Simulation summary

[r²SCAN] TaNb4In (C2/m, no. 12): DOS(EF) (with SOC) = 0.93 per eV per atom
[r²SCAN] NbVPt4 (Pmmm, no. 47): DOS(EF) (with SOC) = 0.50 per eV per atom, SOC-corrected cohesive energy = 5.92 eV atom⁻¹
[r²SCAN] Sr3Ce2NpN6 (C2/m, no. 12): DOS(EF) (with SOC) = 0.71 per eV per atom
[r2SCAN+rVV10] Y8ZnP3Te4 (R-3m, no. 166): DOS(EF) (with SOC) = 0.26 per eV per atom
[r²SCAN] Sr2NiSbN (P4/mmm, no. 123): DOS(EF) (with SOC) = 0.33 per eV per atom
[r2SCAN+rVV10] RbAmSe2 (R-3m): DOS(EF) (with SOC) = 0.67 per eV per atom
[r²SCAN] CaLaPd5Sn2 (P4/mmm): DOS(EF) (with SOC) = 0.40 per eV per atom
[r²SCAN] BaPd2Sb2 (P4/nmm, no. 129): DOS(EF) (with SOC) = 0.51 per eV per atom
[r2SCAN+rVV10] BaIn2Sb (P4mm, no. 99): DOS(EF) (with SOC) = 0.22 per eV per atom
[r²SCAN] BaAu2Sn2 (P4/nmm): DOS(EF) (with SOC) = 0.44 per eV per atom
[r²SCAN] CuSb2S4 (Fd-3m): DOS(EF) (with SOC) = 0.31 per eV per atom
[r²SCAN] Ca3Pa2PuN6 (C2/m, no. 12): DOS(EF) (with SOC) = 0.47 per eV per atom
[r²SCAN] Ta2WCo9 (P4/mmm, no. 123): DOS(EF) (with SOC) = 0.47 per eV per atom, SOC-corrected cohesive energy = 5.37 eV atom⁻¹
[r²SCAN] ScW2Al4 (I4/mmm, no. 139): DOS(EF) (with SOC) = 0.42 per eV per atom, SOC-corrected cohesive energy = 5.09 eV atom⁻¹
[r²SCAN] Sr2Pt4Al5 (Fmmm, no. 69): DOS(EF) (with SOC) = 0.36 per eV per atom
[r²SCAN] Sc3NiGa3Sn2 (P-62m): DOS(EF) (with SOC) = 0.59 per eV per atom
[r²SCAN] Ti2AuGa (Cmmm): DOS(EF) (with SOC) = 0.53 per eV per atom
[r²SCAN] Ta6Mo5Ir (Immm, no. 71): DOS(EF) (with SOC) = 0.50 per eV per atom
[r²SCAN] FePt6Zn5 (Immm, no. 71): DOS(EF) (with SOC) = 0.26 per eV per atom, SOC-corrected cohesive energy = 4.11 eV atom⁻¹
[r²SCAN] HfZr3Sn2C2 (P3m1, no. 156): DOS(EF) (with SOC) = 0.39 per eV per atom
[r²SCAN] HfCo (Cmcm): DOS(EF) (with SOC) = 0.34 per eV per atom, SOC-corrected cohesive energy = 5.67 eV atom⁻¹
[r²SCAN] LiPa5Se8 (I-4): DOS(EF) (with SOC) = 0.95 per eV per atom
[r²SCAN] Rb3Sr3IrO8 (R-3m, no. 166): DOS(EF) (with SOC) = 0.41 per eV per atom
[r²SCAN] MgPd2Pt4 (C2/m, no. 12): DOS(EF) (with SOC) = 0.99 per eV per atom